{"formula": "wurtzite GaN", "case": "Cr_Ga, net magnetization 2 μB (q = +1), 3 μB (q = 0)", "xc": "DD-r2SCAN", "transition level above valence band (+1/0) [eV]": 2.13, "transition level below conduction band (+1/0) [eV]": 1.56}
{"formula": "supported Rh cluster of 4 atoms on α-SiO2(101) (cristobalite) with 4.9 single SiOH/nm²", "case": "lowest-energy isomer identified, without surface reaction", "xc": "rev-vdW-DF2", "remark": "the same calculation in r2SCAN+rVV10 missed its lab check; may include a change of the surface itself; rests on an intact structure that is metastable against reacting with the surface", "binding energy per atom against isolated adatoms (positive if bound) [eV]": 1.74, "energy to detach one atom as an isolated adatom [eV]": 2.79, "energy per atom relative to the bulk metal [eV]": 2.94, "binding energy per atom against free atoms (positive if bound) [eV]": 3.17, "energy to split into adsorbed clusters of 2 and 2 atoms [eV]": 3.72}
{"formula": "Cu_Ir in the outermost atomic layer of Ir(111)", "xc": "rev-vdW-DF2", "remark": "this method missed its lab check on pure metals", "substitution energy (Cu taken from solid Cu, Ir returned to solid Ir) [eV]": 0.05, "segregation energy (from the like site 4.4 Å deep, negative if this site is favored) [eV]": -0.60}
{"formula": "W(110) (clean surface)", "case": "reaction HfCp(NMe2)3 → C11H22HfN3* + H* (by C-H scission; HfCp(NMe2)3 = (cyclopentadienyl)tris(dimethylamido)hafnium) at a full inhibitor layer of benzotriazole (bound by benzotriazole → C6H5N3*; 2.0 per nm²), less one molecule per cell,, surface cell area 1.48 nm², p = 10 Pa", "xc": "transition-state theory on rev-vdW-DF2//r2SCAN+rVV10", "remark": "not checked against measurements; with estimated vibrations", "Arrhenius activation energy of the reaction from the adsorbed state (250 °C) [eV]": 1.05, "log10 of the rate constant of the reaction from the adsorbed state in s⁻¹ (250 °C)": 3.0, "log10 of the reverse rate constant in s⁻¹ (250 °C)": 2.3, "log10 of the reaction probability per collision (250 °C)": -0.6}
{"formula": "gas-phase dissociative ionization e⁻ + InBr3(NHMe2) → InBr2(NHMe2)⁺ + Br + 2 e⁻", "xc": "ωB97M-V//ωB97X-D3(BJ)", "remark": "not checked against measurements", "thermochemical threshold energy at 0 K [eV]": 10.07}
{"formula": "Ca-doped m-Hf0.5Zr0.5O2 (P21/c), 9.38 cat% Ca, with 4.69% compensating O vacancies", "case": "zero pressure, one Zr15Hf14Ca3O61 SQS", "xc": "r2SCAN+rVV10", "remark": "not checked against measurements", "Hill bulk modulus [GPa]": 195, "Hill shear modulus [GPa]": 86}
{"formula": "WSi2 (tungsten silicide)", "sg": "No. 139", "case": "randomly located oxygen interstitial defects (O_i), 3.2 for every 100 atomic sites of the perfect crystal", "xc": "GGA-PBEsol", "typical distance from O to the nearest O [Å]": 4.53, "typical distance from O to the nearest W [Å]": 2.05, "typical distance from O to the nearest Si [Å]": 1.79, "typical distance from W to the nearest W [Å]": 3.18, "typical distance from W to the nearest Si [Å]": 2.55, "typical distance from Si to the nearest Si [Å]": 2.58}
{"formula": "Ru_Ta defect 4.0 Å beneath the Al-terminated (110) surface of Al3Ta", "xc": "BEEF-vdW on rescaled rev-vdW-DF2 geometries", "remark": "the same calculation in rev-vdW-DF2 missed its lab check on pure metals", "substitution energy (Ru taken from solid Ru, Ta returned to solid Ta) [eV]": -0.07}